compound, space group, theory, bulk modulus [GPa], measured
CrNb4V2SiO20, P-4, r²SCAN+rVV10, 54, -
NbMo3O11, R3m, r²SCAN, 47, -
La2SbTe, P4/mmm, r²SCAN+rVV10, 60, -
Ca3HfZn10, Immm, r²SCAN, 63, -
scandium(III) telluride, P21/m, r²SCAN+rVV10, 35, -
Ca2Ta2O7, Fd-3m, r²SCAN+rVV10, 166, -
Co3IrPt4, P-3m1, r²SCAN, 245, -
YMn2NbO6, R3, r²SCAN, 156, -
Dy2NCl3, Pbcn, r²SCAN+rVV10, 72, -
CsLiMg3(BF4)8, P-3, r²SCAN, 5, -
KNbO2, Cm, r²SCAN, 122, -
Zr2MoO6, P-1, r²SCAN+U, 229, -
stannic oxide, P321, r²SCAN, 199, "SnO2 (cassiterite (rutile structure), P42/mnm): bulk modulus 212.3 GPa (298 K, adiabatic)"
Sr2Ca5Zn2As2Se6, P-3m1, r²SCAN+rVV10, 55, -
ordered IrSb1.5As1.5, R-3, r²SCAN+rVV10, 128, -
α-tetraphosphorus tetrasulfide, -, r²SCAN+rVV10, 13, -